{"compound": "InN6Sc4Y", "space_group": "Cmmm", "method": "LDA", "ΔH_mix relative to YSc2N3 (I4/mmm) and InSc2N3 (I4/mmm) [meV per atom]": 8.418}